Computed values

surface reaction Al(CH3)2Cl* + TiCl4* ⟶ Al(CH3)2Cl2* + TiCl3* on the Al-terminated Al3Ti(110) slab by rev-vdW-DF2 (remark: close to its periodic image, so may depend on the cell's size) -> d(Ti–Cl) at the transition state for the bond being cleaved 4.22 angstrom, length of the forming Al-Cl bond in the transition state 3.02 angstrom, modulus of the imaginary harmonic frequency of the transition structure on a rigid slab 41 cm⁻¹, Q_ads^TS (Bader, net) -2.11 e, ZPE correction to E_a,fwd 0.03 eV
surface reaction TiCpCl3(ads) + AlCl2(ads) → TiCpCl2(ads) + AlCl3(ads) on Al-terminated γ-TiAl(110) by rev-vdW-DF2 (remark: the program warned about an electronic state; the saddle is only one stage's, and another may be higher; DFT didn't follow the whole path) -> d(Ti–Cl) at the transition state for the bond being cleaved 2.34 angstrom, length of the forming Cl-Al bond in the transition state 2.95 angstrom, modulus of the imaginary harmonic frequency of the transition structure on a rigid slab 35 cm⁻¹, Q_ads^TS (Bader, net) -1.35 e, ZPE correction to E_a,fwd 0.00 eV
the reaction Ti(NH3)Cl3* → Ti(NH3)Cl2* + Cl* on N/Ti-terminated TiN(100) by rev-vdW-DF2 -> d(Ti–Cl) at the transition state for the bond being cleaved 3.33 angstrom, modulus of the imaginary harmonic frequency of the transition structure on a rigid slab 79 cm⁻¹, Q_ads^TS (Bader, net) -0.61 e, ZPE correction to E_a,fwd -0.01 eV
reaction Ti(CH3)Cl3* + H* → Ti(CH3)Cl2* + HCl* on Si-terminated C54-TiSi2(111) by rev-vdW-DF2 -> d(Ti–Cl) at the transition state for the bond being cleaved 3.54 angstrom, length of the forming Cl-H bond in the transition state 1.32 angstrom, modulus of the imaginary harmonic frequency of the transition structure on a rigid slab 44 cm⁻¹, Q_ads^TS (Bader, net) -0.33 e, ZPE correction to E_a,fwd -0.03 eV